Simulation summary

* surface reaction CH$_3$NCH$_2$* → CH$_3$N* + CH$_2$* on θ-phase CuAl$_2$(101) (Al/Cu termination): rev-vdW-DF2 (remark: not checked against measurements) reaction energy E$_{rxn}$, non-interacting separate adsorbates -0.20 eV